DFT results

r2SCAN+rVV10 predicts that a film of NaCl(100) on NaLuS2(10-14) has a work of separation of 0.772 J/m², a shortest distance across of 2.74 Å and an interface dipole of -0.931 eV. r2SCAN+rVV10 predicts that a film of Ta2C(01-11) on cubic ZnS(110) has a shortest distance across of 2.13 Å and an interface dipole of 0.189 eV. r2SCAN with HSE06 band edges gives NiPt on top of a-Al2O3 (remark: a learned potential made the glass; doubtful) a hole barrier of 3.25 eV. r2SCAN+rVV10 predicts that a film of Pt(100) on Pd20Te7(01-12) has a work of separation of 3.05 J/m², a shortest distance across of 2.50 Å and a contact potential of 1.10 eV. r2SCAN+rVV10 predicts that a film of MgAu(100) on PbBrF(001) (remark: this method failed a lab check: work of separation) has a work of separation of 0.629 J/m². r2SCAN+rVV10 gives a film of ZrTe2(0001) on RbAlF4(100), fit 2 a shortest distance across of 3.16 Å and an interface dipole of 0.131 eV. r2SCAN+rVV10 with HSE06 band edges gives an Ag3PS4(010)/BaSnF6(11-20) junction a valence offset (film less substrate) of 4.87 eV and a conduction offset (film less substrate) of -0.589 eV. HSE06+SOC predicts that ZnS0.1875Se0.8125/Zn0.4375Mg0.5625S on Zn0.4375Mg0.5625S(110) has an electron barrier from the first layer into the second of 0.276 eV, a hole barrier from the first layer into the second of 1.18 eV, a theoretical first layer's gap of 2.48 eV and a theoretical second layer's gap of 3.94 eV. r2SCAN+rVV10 with HSE06 band edges gives a Ti2InN(0001)/LaTaO4(001) stack (remark: this method failed a lab check: a barrier's change between two metals on one substrate) an electron barrier of 1.13 eV and a hole barrier of 3.87 eV. r2SCAN+rVV10 with HSE06 band edges gives a ZnRh2O4(110)/AgBr(110) junction, fit 2 a valence offset (film less substrate) of -0.0153 eV and a conduction offset (film less substrate) of 0.975 eV. r2SCAN+rVV10 with HSE06 band edges predicts that an AlSb(110)/Ca2Ge(011) junction has a valence offset (film less substrate) of -0.563 eV and a conduction offset (film less substrate) of 0.296 eV. r2SCAN+rVV10 with HSE06 band edges gives an InF3(01-12)/hexagonal MoS2(0001) junction a valence offset (film less substrate) of -4.79 eV and a conduction offset (film less substrate) of 0.203 eV. r2SCAN+rVV10 with HSE06 band edges gives a HfIr3(100)/YN(100) stack (remark: this method failed a lab check: a barrier's change between two metals on one substrate) an electron barrier of 0.353 eV and a hole barrier of 0.711 eV. r2SCAN+rVV10 with HSE06 band edges gives a Ge(111)/PrNbO4(110) junction, fit 2 (remark: 4f levels left out) a valence offset (film less substrate) of 3.27 eV and a conduction offset (film less substrate) of -1.30 eV. r2SCAN+rVV10 with HSE06 band edges gives P2/c InNbO4(110) on I-42d CuGaS2(110) a valence offset (film less substrate) of -2.62 eV and a conduction offset (film less substrate) of 0.0645 eV. r2SCAN+rVV10 predicts that a film of SrTe(100) on MgTa2O6(100) has a work of separation of 0.846 J/m², a shortest distance across of 2.42 Å and an interface dipole of -1.15 eV.